Simulation summary

With PBEsol, we obtain for AlB2-type YB2 (at 6 GPa) a phonon contribution to the basal-plane electrical resistivity at room temperature of 11.23 μΩ cm, a ρph(300 K) along c of 14.15 μΩ cm, a λep of 0.375 and an electron MFP at room temperature of 10.64 nm. Experimentally, YB2 (P6/mmm) at ambient pressure has a resistivity of 39 μΩ cm (single crystal, in the basal plane, 293 K) and a resistivity of 39 μΩ cm (298 K).